Computed values

| Formula | Case | Method | Remark | Result |
|---|---|---|---|---|
| rearranged form of bare β-Ga2O3(010) | recoil ejection of O from the surface, kick along the outward normal to the O atom, which has 2 O-Ga bonds to the surface and is outermost, 1.37 nm² cell at 0 K, one trajectory after a recoil of 8.276 eV | r2SCAN molecular dynamics | - | normal kinetic energy of the O atom at 73.04 fs 0.43 eV |
| bare α-Al2O3(0001) | recoil ejection of O from the surface, kick along the outward normal to the O atom, which has 3 O-Al bonds to the surface and lies 0.14 Å below the highest atom, 1.37 nm² cell at 0 K, one trajectory after a recoil of 14.14 eV | r2SCAN molecular dynamics | - | normal kinetic energy of the O atom at 4.19 fs 12.89 eV; normal kinetic energy of the O atom at 8.7 fs 10.40 eV; normal kinetic energy of the O atom at 12.9 fs 8.10 eV; normal kinetic energy of the O atom at 18.65 fs 6.07 eV; normal kinetic energy of the O atom at 25.05 fs 4.88 eV; normal kinetic energy of the O atom at 32 fs 3.85 eV |
| rearranged form of amorphous SiO2 with OH | recoil ejection of O from the surface, kick along the outward normal to the O atom, which has 2 O-Si bonds to the surface and lies 1.59 Å below the highest atom, 1.45 nm² cell at 0 K, one trajectory after a recoil of 12.58 eV | r2SCAN molecular dynamics | a learned potential made the glass | normal kinetic energy of the O atom at 4.5 fs 10.48 eV; normal kinetic energy of the O atom at 9.73 fs 6.64 eV; normal kinetic energy of the O atom at 15.32 fs 3.99 eV; normal kinetic energy of the O atom at 23.79 fs 2.69 eV; normal kinetic energy of the O atom at 32.79 fs 1.98 eV; normal kinetic energy of the O atom at 44.79 fs 1.54 eV |
| bare amorphous HfO2 | recoil ejection of O from the surface, kick along the outward normal to the O atom, which has 2 O-Hf bonds to the surface and is outermost, 1.19 nm² cell at 0 K, one trajectory after a recoil of 10.46 eV | r2SCAN molecular dynamics | a learned potential made the glass | normal kinetic energy of the O atom at 63.8 fs 0.89 eV |
| clean W(110) surface after addition of 7.1 O/nm² | recoil ejection of O from the surface, kick along the outward normal to the O atom, which has 3 O-W bonds to the surface and is outermost, 0.85 nm² cell at 0 K, one trajectory after a recoil of 7.773 eV | r2SCAN molecular dynamics | - | normal kinetic energy of the O atom at 5.77 fs 6.04 eV; normal kinetic energy of the O atom at 12.93 fs 3.16 eV; normal kinetic energy of the O atom at 23.18 fs 1.58 eV; normal kinetic energy of the O atom at 34.53 fs 0.96 eV; normal kinetic energy of the O atom at 51.78 fs 0.59 eV |
| bare NiO(100) | recoil ejection of O from the surface, kick along the outward normal to the O atom, which has 5 O-Ni bonds to the surface and is outermost, 1.38 nm² cell at 0 K, one trajectory after a recoil of 7.579 eV | r2SCAN molecular dynamics | - | normal kinetic energy of the O atom at 67.01 fs 0.62 eV; normal kinetic energy of the O atom at 88.01 fs 0.45 eV |